Mn adatom on Cu(111) by transition-state theory on PBEsol with r2SCAN+rVV10's prefactor (remark: the same calculation in r2SCAN+rVV10 missed its lab check on barriers; only a scale, as the barrier is under 3 kT) -> surface-diffusion hop rate per path, lowest-barrier direction, 25 °C 5e+11 s⁻¹, surface-diffusion hop rate per path, lowest-barrier direction, 100 °C 6.3e+11 s⁻¹, surface-diffusion hop rate per path, lowest-barrier direction, 250 °C 8.3e+11 s⁻¹, surface-diffusion hop rate per path, lowest-barrier direction, 400 °C 9.6e+11 s⁻¹